Calculations on GePb2C2Sn (I-4m2) with DFT (PBEsol) yield an E_f of 1.0 eV atom⁻¹.
Calculations on orthorhombic AlGaNbTi (Pmmm) with r2SCAN meta-GGA yield an E_f of -0.4 eV atom⁻¹.
Calculations on orthorhombic GaRuTi (Imma) with HSE06 hybrid DFT (remark: doubtful: it includes the strain energy of another functional's geometry) yield an E_f of -0.4 eV atom⁻¹.
Calculations on post-perovskite SnCaO3 with r2SCAN meta-GGA yield an E_f of -2.5 eV atom⁻¹.
With MS1, we obtain for monoclinic ordered PdTeSe0.5S0.5 (Pm) an E_f of -0.3 eV atom⁻¹.
Calculations on tetragonal IrTa (I41/amd) with HSE06 hybrid DFT yield an E_f of -0.7 eV atom⁻¹.
Calculations on AgYScAl (F-43m) with DFT (PBEsol) yield an E_f of -0.4 eV atom⁻¹.
Calculations on Mn3Ge (P63/mmc) with SevenNet-0 (machine-learned potential) yield an E_f of -0.1 eV atom⁻¹.
Calculations on trigonal Bi2Cd2Sr (P-3m1) with r2SCAN meta-GGA yield an E_f of -0.5 eV atom⁻¹.
With DFT-LDA, we obtain for rhombohedral MgPb3Se2Te2 (R3m) (remark: doubtful: it includes the strain energy of another functional's geometry) an E_f of -0.6 eV atom⁻¹.
Calculations on chalcopyrite CdGeP2 (I-42d) with r2SCAN meta-GGA yield an E_f of -0.2 eV atom⁻¹. Experimentally, it has a formation enthalpy of -97.2 kJ/mol.
Calculations on tetragonal InW2Si3 (P4mm) with SCAN yield an E_f of 0.0 eV atom⁻¹.
Calculations on tetragonal PtSnO4 (I41md) with DFT-LDA yield an E_f of -1.4 eV atom⁻¹.
Calculations on orthorhombic In3P2As (Imm2) with DFT (PBEsol) yield an E_f of -0.2 eV atom⁻¹.
Calculations on TiNb5N6 (R32) with OFR2 yield an E_f of -1.5 eV atom⁻¹.
Calculations on BaNiZnAs2 (I-4m2) with DFT (PBEsol) yield an E_f of -0.6 eV atom⁻¹.